Calculated properties

r²SCAN+rVV10 predicts that the Mössbauer hyperfine parameters of 119Sn in Ca2Sn2S5 (Cmc2_1) has a mean IS (vs. CaSnO3 or SnO2) of 2.41 mm/s.
r²SCAN gives the Mössbauer hyperfine parameters of 119Sn in Au4Ga3Sn3 (P3m1) a mean IS (vs. CaSnO3 or SnO2) of 2.34 mm/s.
r²SCAN predicts that the Mössbauer hyperfine parameters of 119Sn in KSn4(PO4)3 (R3c) has a mean IS (vs. CaSnO3 or SnO2) of 2.98 mm/s.
r²SCAN gives the Mössbauer hyperfine parameters of 119Sn in SrAgSn3 (Cmcm) a mean IS (vs. CaSnO3 or SnO2) of 2.29 mm/s.
r²SCAN predicts that the Mössbauer hyperfine parameters of 119Sn in CaAu8Sn3 (R3m) has a mean IS (vs. CaSnO3 or SnO2) of 2.86 mm/s.
r²SCAN predicts that the Mössbauer hyperfine parameters of 119Sn in Y2In3Sn3 (Pmmm) has a mean IS (vs. CaSnO3 or SnO2) of 2.40 mm/s.
r²SCAN predicts that the 119Sn Mössbauer spectrum of Al2Sn2S5 (Pna21) has a mean IS (vs. CaSnO3 or SnO2) of 3.51 mm/s.
r²SCAN predicts that the 119Sn Mössbauer spectrum of La2Zn3Sn3 (Pmmm) has a mean IS (vs. CaSnO3 or SnO2) of 2.28 mm/s.
r²SCAN gives the Mössbauer hyperfine parameters of 119Sn in YIr2Sn2 (P4/nmm) a mean IS (vs. CaSnO3 or SnO2) of 1.43 mm/s.
r²SCAN gives the Mössbauer hyperfine parameters of 119Sn in MgIn5Sn4 (P4/mmm) a mean IS (vs. CaSnO3 or SnO2) of 2.79 mm/s.
r²SCAN gives the Mössbauer hyperfine parameters of 119Sn in Sc5Sn3 (I4/mcm) a mean IS (vs. CaSnO3 or SnO2) of 1.74 mm/s.
r²SCAN predicts that the Mössbauer hyperfine parameters of 119Sn in NbMnSn4 (P6_222) has a mean IS (vs. CaSnO3 or SnO2) of 2.25 mm/s.
r²SCAN gives the 119Sn Mössbauer spectrum of CaPd3Sn2 (Pnma) a mean IS (vs. CaSnO3 or SnO2) of 1.76 mm/s.
r²SCAN gives the Mössbauer hyperfine parameters of 119Sn in CaPtSn3 (I4mm) a mean IS (vs. CaSnO3 or SnO2) of 2.11 mm/s.
r²SCAN predicts that the 119Sn Mössbauer spectrum of Y4InSn3 (Pmm2) has a mean IS (vs. CaSnO3 or SnO2) of 1.86 mm/s.
r²SCAN gives the Mössbauer hyperfine parameters of 119Sn in CaAu4Sn5 (Immm) a mean IS (vs. CaSnO3 or SnO2) of 2.26 mm/s.
r²SCAN gives the Mössbauer hyperfine parameters of 119Sn in Pd4Au2Sn (P1) a mean IS (vs. CaSnO3 or SnO2) of 1.67 mm/s.
r²SCAN predicts that the Mössbauer hyperfine parameters of 119Sn in Sr3Pd2Sn3 (Cmcm) has a mean IS (vs. CaSnO3 or SnO2) of 1.99 mm/s.
r²SCAN predicts that the Mössbauer hyperfine parameters of 119Sn in Sr3GaAlSn2 (Imm2) has a mean IS (vs. CaSnO3 or SnO2) of 1.84 mm/s.
r²SCAN gives the Mössbauer hyperfine parameters of 119Sn in Sc2MgSn3 (C2/c) a mean IS (vs. CaSnO3 or SnO2) of 2.09 mm/s.
r²SCAN gives the Mössbauer hyperfine parameters of 119Sn in Co3Sn5Sb (P2/m) a mean IS (vs. CaSnO3 or SnO2) of 2.25 mm/s.
r²SCAN gives the Mössbauer hyperfine parameters of 119Sn in Y3ZnSn3 (C2/m) a mean IS (vs. CaSnO3 or SnO2) of 1.86 mm/s.
r²SCAN predicts that the Mössbauer hyperfine parameters of 119Sn in Ca4TiSn3Si4O20 (P-1) has a mean IS (vs. CaSnO3 or SnO2) of -0.01 mm/s.
r²SCAN predicts that the Mössbauer hyperfine parameters of 119Sn in SrSn8 (I4/mmm) has a mean IS (vs. CaSnO3 or SnO2) of 2.78 mm/s.